Computed values

Zn4HgSeTe4 (P1) was studied in DFT (PBEsol), where its formation energy referenced to the I-4 phases of Zn5SeTe4 and Hg5SeTe4 equals 4.474 meV/atom.